Simulation summary

Crystal  Space group  System  Functional  Remark  Result
monoclinic HfO2  -  (Y_Hf–Nb_Hf) defect complex, most stable configuration of each charge state  HSEsol  its two charges lie on unlike sites or axes; not checked against measurements  transition level above valence band (0/-1) 4.10 eV; pressure coefficient of the transition level's height above the valence band (0/-1) 23 meV/GPa; pressure coefficient of the transition level's depth below the conduction band (0/-1) -12 meV/GPa
cristobalite-like GeSe2  I-42d  interstitial Mn  DD-RSH-CAM  a lower state may be missing; less sure for a partly filled d or f shell; this method missed its lab check  transition level above valence band (+2/0) 1.70 eV; transition level below conduction band (+2/0) 1.15 eV; transition level above valence band (0/-2) 2.35 eV; transition level below conduction band (0/-2) 0.50 eV
wurtzite AlN  -  (v_N–Si_Al) defect complex, spin-polarized, total moment 1 μB at charge state -1 and 0 μB at charge state -2, not the lowest-energy structure but a metastable one at charge state -2  r²SCAN  one charge is never the lowest (negative U); this method missed its lab check  transition level above valence band (-1/-2) 4.83 eV; transition level below conduction band (-1/-2) 0.07 eV
β-SiC  -  Mg_Si center, total spin moment of 3 μB in the +1 charge state and 2 μB in the 0 charge state  HSE  -  transition level above valence band (+1/0) 0.47 eV; transition level below conduction band (+1/0) 1.75 eV
alpha-quartz SiO2  P3_221  (v_O–F_O) defect complex, spin-polarized, total moment 1 μB at charge state +2 and 0 μB at charge state +1, not the lowest-energy structure but a metastable one at charge state +2  HSE  one charge is never the lowest (negative U); the pair isn't bound at some charges  transition level above valence band (+2/+1) 0.00 eV; transition level below conduction band (+2/+1) 7.82 eV
orthorhombic Ta3N5  -  Ir_Ta center, 8f Wyckoff site, 6 N neighbours, mean distance 2.09 Å  DD-RSH-CAM  spin-orbit coupling matters here, and is left out; less sure for a partly filled d or f shell; a charge may not be stable  transition level above valence band (+5/+4) 0.54 eV; transition level below conduction band (+5/+4) 1.77 eV; transition level above valence band (+4/+3) 0.72 eV; transition level below conduction band (+4/+3) 1.59 eV; transition level above valence band (+3/+2) 0.85 eV; transition level below conduction band (+3/+2) 1.46 eV
rutile GeO2  P42/mnm  N on O's site, net spin 1 μB at charge 0 and 0 μB at charge -1  HISS  this method missed its lab check  transition level above valence band (0/-1) 2.96 eV; transition level below conduction band (0/-1) 2.08 eV
luzonite Ga3AlAs4  P-43m  Te on As's site, an ordered alloy  r2SCAN with HSE06 band edges + a hydrogenic model with r2SCAN's band mass  this method missed its lab check  transition level above valence band (+1/0) 1.66 eV; transition level below conduction band (+1/0) 0.01 eV
zinc-blende CdTe  F-43m  Mo_i center  HSE  a lower state may be missing; spin-orbit coupling matters here, and is left out; less sure for a partly filled d or f shell; a charge may not be stable; this method missed its lab check  transition level above valence band (+3/+2) 0.06 eV; transition level below conduction band (+3/+2) 1.51 eV
diamond-cubic Ge  Fd-3m  (Bi_Ge–As_Ge) defect complex, most stable configuration of each charge state  DD-r2SCAN  the pair may not be bound  transition level above valence band (+2/0) 0.23 eV; pressure coefficient of the transition level's height above the valence band (+2/0) -13 meV/GPa; pressure coefficient of the transition level's depth below the conduction band (+2/0) 61 meV/GPa
GaAl3P4  P-43m  Co_i center, chemically ordered alloy  HSE  a lower state may be missing; less sure for a partly filled d or f shell; this method missed its lab check  transition level above valence band (+1/0) 2.08 eV; transition level below conduction band (+1/0) 0.22 eV
cubic ZnS  -  Ba_Zn center  DD-RSH-CAM  a charge may not be stable  transition level above valence band (+2/+1) 0.61 eV; transition level below conduction band (+2/+1) 3.49 eV; transition level above valence band (+1/0) 0.69 eV; transition level below conduction band (+1/0) 3.40 eV
β-Ga2O3  C2/m  (H_i–v_Ga) defect complex, on Ga bonded to 4 O at 1.84 Å on average, magnetization 2 μB per cell at charge 0 and 1 μB per cell at charge -1, not the lowest-energy form at charge 0  HSE  one charge is never the lowest (negative U); the spin is unsure  transition level above valence band (0/-1) 1.06 eV; transition level below conduction band (0/-1) 3.15 eV
orthorhombic Sb2Se3  -  Si_Se center, Wyckoff 4c, CN = 3 (Sb), d_avg = 2.87 Å  HSE  -  transition level above valence band (+4/+2) 0.59 eV; transition level below conduction band (+4/+2) 0.85 eV; transition level above valence band (+2/0) 0.76 eV; transition level below conduction band (+2/0) 0.68 eV; transition level above valence band (0/-2) 1.03 eV; transition level below conduction band (0/-2) 0.41 eV
alpha-TeO2  -  Pd_Te center  G0W0@r2SCAN + r2SCAN relaxation energies  less sure for a partly filled d or f shell; a charge may not be stable; the carriers may be the host's own; the host's gap may be too narrow; a doubtful quasiparticle; not converged with the cell's size; not checked against measurements  transition level above valence band (-3/-4) 4.36 eV
wurtzite GaN  P6_3mc  (N_i–H_i) defect complex, total spin moment of 1 μB in the +1 charge state and 0 μB in the 0 charge state  HSE  -  transition level above valence band (+1/0) 1.73 eV; transition level below conduction band (+1/0) 1.49 eV
2H-WSe2  -  Ta_W center  HSE  spin-orbit coupling matters here, and is left out; may be too deep; less sure for a partly filled d or f shell; this method missed its lab check  transition level above valence band (0/-1) 0.15 eV
added Ni atom in a-GeSe  -  mean of per-cell minimum-energy sites  r²SCAN  not checked against measurements; a learned potential made the glass; charge or spin leaves the guest in some cells; inside a band  transition level above valence band (+3/+2) -0.22 eV
monoclinic ZrO2  P2_1/c  Ir_Zr center, total spin moment of 2 μB in the +1 charge state and 1 μB in the 0 charge state  HISS  the spin is unsure; this method missed its lab check  transition level above valence band (+1/0) 2.08 eV; transition level below conduction band (+1/0) 4.06 eV
ZrSiO4  I41/amd  Ir on Si's site  r2SCAN with HSE06 band edges  spin-orbit coupling matters here, and is left out; less sure for a partly filled d or f shell; an unsure finite-size correction; the host's gap may be too narrow  transition level above valence band (-4/-5) 5.73 eV; transition level below conduction band (-4/-5) 0.72 eV
alpha-Bi2Se3  -  N_Se center, Wyckoff 6c, CN = 3 (Bi), d_avg = 2.85 Å  r2SCAN+rVV10 with HSE06 band edges + a hydrogenic model with r2SCAN's band mass  spin-orbit coupling matters here, and is left out; this method missed its lab check  transition level above valence band (0/-1) 0.00 eV; transition level below conduction band (0/-1) 0.81 eV
MgZn3Se4  P-43m  Sc_Mg center, chemically ordered alloy  DD-RSH-CAM  less sure for a partly filled d or f shell; this method missed its lab check  transition level above valence band (+1/0) 3.13 eV; transition level below conduction band (+1/0) 0.24 eV
YAl3N4  Cm  Rh on Al's site, an ordered alloy, on the 2a site with 4 N neighbours at a mean 1.95 Å  HSE  less sure for a partly filled d or f shell; the host's gap may be too narrow  transition level above valence band (-1/-2) 3.01 eV; transition level below conduction band (-1/-2) 0.72 eV
wurtzite BeO  P63mc  Li on Be's site next to a vacancy of Be, in its lowest form at each charge  DD-r2SCAN  the pair may not be bound; not checked against measurements  transition level above valence band (-1/-2) 3.66 eV; pressure coefficient of the transition level's height above the valence band (-1/-2) 7 meV/GPa; pressure coefficient of the transition level's depth below the conduction band (-1/-2) 44 meV/GPa
InGaZnO4  P2/m  (F_i–Al_Ga) defect complex, ordered-cation model, N↑ − N↓ equivalent to 1 μB at q = 0 and 0 μB at q = -1  r²SCAN  this method missed its lab check  transition level above valence band (0/-1) 0.25 eV; transition level below conduction band (0/-1) 1.54 eV
HfZrO4  Pc  (W_Hf–Sr_Hf) defect complex, ordered alloy, ground-state structure in each charge state  HSE  its two charges lie on unlike sites or axes; not checked against measurements  transition level above valence band (-1/-2) 3.93 eV; pressure coefficient of the transition level's height above the valence band (-1/-2) 15 meV/GPa; pressure coefficient of the transition level's depth below the conduction band (-1/-2) -4 meV/GPa
Al7BN8  Cm  Be on Al's site, an ordered alloy, on the 4b site with 4 N neighbours at a mean 1.90 Å  r2SCAN with HSE06 band edges  the host's gap may be too narrow; this method missed its lab check  transition level above valence band (+2/+1) 0.82 eV; transition level below conduction band (+2/+1) 4.27 eV; transition level above valence band (+1/-1) 1.79 eV; transition level below conduction band (+1/-1) 3.30 eV
BiSbTe3  P2/m  Zn on Sb's site, an ordered alloy  r2SCAN+rVV10 with HSE06 band edges + a hydrogenic model with r2SCAN's band mass  an unsure finite-size correction; spin-orbit coupling matters here, and is left out; this method missed its lab check  transition level above valence band (0/-1) 0.00 eV; transition level below conduction band (0/-1) 0.60 eV
1T-HfS2  P-3m1  Si on S's site  DD-RSH-CAM  not converged with the cell's size; a lower state may be missing  transition level above valence band (+3/+2) 1.57 eV; transition level below conduction band (+3/+2) 0.49 eV
Ge4Se3S  P-1  Co_i center, chemically ordered alloy  DD-RSH-CAM  a lower state may be missing; a less sure level; may be too deep; less sure for a partly filled d or f shell; a charge may not be stable; this method missed its lab check  transition level above valence band (+1/0) 1.13 eV; transition level below conduction band (+1/0) 0.28 eV
C  Fd-3m  Hf on C's site, in its lowest form at each charge  HSE  -  transition level above valence band (+1/0) 0.51 eV; pressure coefficient of the transition level's height above the valence band (+1/0) 1 meV/GPa; pressure coefficient of the transition level's depth below the conduction band (+1/0) 4 meV/GPa
Al8SbAs7  F-43m  N_i center, chemically ordered alloy  DD-RSH-CAM  a lower state may be missing; this method missed its lab check  transition level above valence band (+1/0) 0.32 eV; transition level below conduction band (+1/0) 1.47 eV